{"formula": "hydroxylated monoclinic HfO2(-111), with 2.3 terminal OH, 2.3 bridging OH and 2.3 H2O per nm²", "case": "surface O atom (bonded to 3 Hf, and to Hf of the adsorbate; 1.2 Å below the adsorbate-free surface's top heavy atom) beside intact adsorbed HfCl4, coverage 0.76 per nm²", "xc": "r²SCAN+rVV10", "remark": "a bond of the surface opens", "length of the shortest oxygen–hafnium bond [Å]": 2.16, "distance from O to its farthest bonded Hf neighbor [Å]": 2.46, "distance from surface O to the bonded Hf atom of the adsorbate [Å]": 2.11}